A neutral missing S atom (next to 4 Mg) in MgCdS2 (space group R3m) (pure-element reservoirs, 32-atom supercell) was studied in LDA (remark: doubtful: it includes the strain energy of another functional's geometry), where its formation energy equals 4.44 eV.